First-principles data

formula, system, method, remark, result
one substitutional bromine atom on the molybdenum sublattice 1.7 Å below the hexagonal MoSi2(10-11) surface terminated by silicon, Br relaxes off the site, rev-vdW-DF2, "this method missed its lab check on pure metals; a host atom moved far off its site; metastable, as a structure with a displaced host atom lies lower", "Br-for-Mo substitutional energy with μ(Br) = E(HBr, gas) − ½E(H2, gas) and μ(Mo) = E(solid Mo) per atom 1.45 eV"
Nb_Cu in Cu(100) (site depth 3.6 Å), -, RPBE on rescaled rev-vdW-DF2 geometries, the same calculation in rev-vdW-DF2 missed its lab check on pure metals, "E_sub (Nb replacing Cu, solid Nb and Cu as references) 1.17 eV; segregation energy E_seg with respect to the same type of site at a depth of 5.4 Å (negative if this site is favoured) 0.10 eV"